Calculated properties

| crystal | system | method | remark | shift of the vacuum level by the adsorbate (relative to the adsorbate-free surface) [eV] |
|---|---|---|---|---|
| α-cristobalite SiO2(101) with 4.9 single silanols per nm² | intact adsorbed SnCl4, coverage 0.61 per nm² | r2SCAN on r2SCAN+rVV10 geometries | - | 0.44 |
| bare monoclinic HfO2(001) | intact adsorbed MoO2Cl2, coverage 0.95 per nm² | r2SCAN on r2SCAN+rVV10 geometries | the surface is metastable, as it has a lower form; partly dissociated, with a bond stretched by over 18%; at best metastable, as a reacted form is lower; a bond of the surface opens | 0.90 |